Calculated properties

[PET-OMat-S (machine-learned potential)] tetragonal Ga4PtRu2 (No. 139): formation energy = -0.35 eV per atom
[MVS] rhombohedral Al5NP4 (No. 160): calculated band gap = 1.43 eV
[r2SCAN meta-GGA] orthorhombic AlZnMg (No. 74): electron-phonon coupling constant λ = 0.494, electrons' mean free path at 300 K = 10.62 nm
[MS1] orthorhombic Mo2TaN (No. 65): volume = 13.8 Å³ per atom
[TM] hexagonal Mo3Ru2N5 (No. 187): calculated band gap = 0.00 eV
[r2SCAN meta-GGA] hexagonal InTi2C (No. 194), uniaxial strain ε = -0.75% along [0001]: density of states within about 0.2 eV of the Fermi level = 0.291 states/eV per atom, energy relative to the unstrained cell = 0.676 meV/atom, uniaxial stress, positive in tension = -1.902 GPa
[rVV10] Sn3CdO4 (Amm2): lowest optical phonon at the zone centre (negative if imaginary) = 65.18 cm⁻¹
[DFT (PBEsol)] Mg2CdZn3S6 (P3m1): elastic Debye temperature = 304.8 K
[r2SCAN meta-GGA] Ti4PtAg (Cmmm): volume = 16.4 Å³ per atom
[DFT (PBEsol)] VRuAu2 (P4/mmm): density of states within about 0.4 eV of the Fermi level = 0.770 states/eV per atom, spin polarisation near the Fermi level = 64.59 %, highest zone-centre vibration of the computed cell = 233.1 cm⁻¹, largest spin moment on one atom = 1.413 μB
[mBEEF] rhombohedral Zn4Cd3O7 (No. 160) (remark: doubtful: it includes the strain energy of another functional's geometry): formation energy = -1.36 eV per atom
[DFT (PBEsol)] Ga4TeSe5 (P1): formation energy = -0.50 eV per atom
[Tersoff (force field)] GaN: lowest optical phonon at the zone centre (negative if imaginary) = 153.7 cm⁻¹
[DSH] tetragonal ordered Sn0.5Ge0.5O2 (No. 119), P = 5 GPa: calculated band gap = 4.73 eV
[rev-vdW-DF2] cubic GaInScY (No. 216) (remark: doubtful: it includes the strain energy of another functional's geometry): formation energy = -0.52 eV per atom
[SevenNet-0 (machine-learned potential)] tetragonal Pt8Hf (No. 139): formation energy = -0.52 eV per atom